DFT-r2SCAN gives TaRu3B (Pm-3m, no. 221) an elastic shear modulus of 190 GPa and a Young's modulus of elasticity of 470 GPa.
DFT-r2SCAN gives Fe6As4O15 (P-1, no. 2) an elastic shear modulus of 22 GPa and a Young's modulus of elasticity of 57 GPa.
DFT-r2SCAN predicts that VMn5Al2Si10 (P2) has an elastic shear modulus of 130 GPa and a Young's modulus of elasticity of 307 GPa.
DFT-r2SCAN gives Sr4LaIr (I4/m, no. 87) an elastic shear modulus of 12 GPa and a Young's modulus of elasticity of 28 GPa.
DFT-PBEsol gives MgCoGe (P4/nmm, no. 129) an elastic shear modulus of 50 GPa and a Young's modulus of elasticity of 129 GPa.
r²SCAN+U predicts that Ba3SrHgMn2O9 (P321, no. 150) has an elastic shear modulus of 50.3 GPa and a Young's modulus of elasticity of 130 GPa.
DFT-r2SCAN gives B1 LiCl an elastic shear modulus of 24 GPa and a Young's modulus of elasticity of 58 GPa. In the lab, it shows a shear modulus of 19.23 GPa (NaCl structure, polycrystal, 298 K, Voigt-Reuss-Hill average of single-crystal constants, from single-crystal elastic constants) and a Young's modulus of 47.97 GPa (NaCl structure, polycrystal, 298 K, Voigt-Reuss-Hill average of single-crystal constants, from single-crystal elastic constants).
DFT-r2SCAN gives ScHf2TaC4 (R-3m) an elastic shear modulus of 182 GPa and a Young's modulus of elasticity of 435 GPa.
DFT-r2SCAN predicts that FeCo2Ni3 (Cmmm, no. 65) has an elastic shear modulus of 92 GPa and a Young's modulus of elasticity of 242 GPa.
DFT-r2SCAN gives LiRuO3 (R3c, no. 161) an elastic shear modulus of 99 GPa and a Young's modulus of elasticity of 247 GPa.
DFT-r2SCAN predicts that α-BiNbO4 has an elastic shear modulus of 35 GPa and a Young's modulus of elasticity of 92 GPa.
DFT-r2SCAN gives SrThTa2O8 (C2) an elastic shear modulus of 61 GPa and a Young's modulus of elasticity of 160 GPa.
DFT-r2SCAN predicts that wurtsalt ZnZrN2 (P3m1, no. 156) has an elastic shear modulus of 89 GPa and a Young's modulus of elasticity of 231 GPa.
DFT-r2SCAN predicts that Li3PS4 (Pna21, no. 33) has an elastic shear modulus of 13 GPa and a Young's modulus of elasticity of 33 GPa. Experimentally, Li3PS4 (amorphous) has a Young's modulus of 23 GPa (75Li2S-25P2S5 glass, approximate, ultrasonic velocities).
DFT-r2SCAN gives SrPd2Zn2 (I4/mmm, no. 139) an elastic shear modulus of 22 GPa and a Young's modulus of elasticity of 60 GPa.
DFT-r2SCAN predicts that YMg4Zr4 (I4/mmm, no. 139) has an elastic shear modulus of 26 GPa and a Young's modulus of elasticity of 67 GPa.
DFT-r2SCAN gives ScGaAl2O6 (Pna21, no. 33) an elastic shear modulus of 72 GPa and a Young's modulus of elasticity of 190 GPa.
DFT-r2SCAN predicts that W3Mo2Te6S4 (P1, no. 1) has an elastic shear modulus of 19 GPa and a Young's modulus of elasticity of 47 GPa.
DFT-r2SCAN predicts that marcasite FeS2 (Pnnm, no. 58) has an elastic shear modulus of 136 GPa and a Young's modulus of elasticity of 316 GPa. In the lab, FeS2 (pyrite, Pa-3) shows a shear modulus of 125.8 GPa (isotropic mean value for mineral) and a Young's modulus of 299.9 GPa.
DFT-PBEsol predicts that Bi4In8Ga4O21 (Cm, no. 8) has an elastic shear modulus of 45 GPa and a Young's modulus of elasticity of 121 GPa.
DFT-PBEsol gives TiV2C3 (P21/m, no. 11) an elastic shear modulus of 219 GPa and a Young's modulus of elasticity of 532 GPa.
DFT-r2SCAN gives Lu3GaN (Pm-3m, no. 221) an elastic shear modulus of 82 GPa and a Young's modulus of elasticity of 196 GPa.
DFT-r2SCAN gives NiSc6N4 (I4/mmm, no. 139) an elastic shear modulus of 106 GPa and a Young's modulus of elasticity of 261 GPa.
DFT-PBEsol predicts that Ti2GaN MAX phase has an elastic shear modulus of 119 GPa and a Young's modulus of elasticity of 289 GPa.
r²SCAN+rVV10 gives ZrSnSi2Se6 (P-31c, no. 163) an elastic shear modulus of 15 GPa and a Young's modulus of elasticity of 38 GPa.
DFT-r2SCAN gives HoScPd (Pnma, no. 62) an elastic shear modulus of 22 GPa and a Young's modulus of elasticity of 59 GPa.
DFT-r2SCAN gives ZrNbAl6 (P4/mmm, no. 123) an elastic shear modulus of 105 GPa and a Young's modulus of elasticity of 245 GPa.
DFT-r2SCAN predicts that Zn2GaGeI3 (Pmm2) has an elastic shear modulus of 14 GPa and a Young's modulus of elasticity of 35 GPa.
DFT-r2SCAN predicts that Na2PtIn (P63/mmc, no. 194) has an elastic shear modulus of 15 GPa and a Young's modulus of elasticity of 42 GPa.
DFT-r2SCAN gives TaNiGa (Cmcm, no. 63) an elastic shear modulus of 117 GPa and a Young's modulus of elasticity of 295 GPa.
DFT-r2SCAN gives delafossite LuAgO2 (R-3m, no. 166) an elastic shear modulus of 34 GPa and a Young's modulus of elasticity of 92 GPa.
r²SCAN+rVV10 gives KIn5Te6 (P-3m1, no. 164) an elastic shear modulus of 18 GPa and a Young's modulus of elasticity of 48 GPa.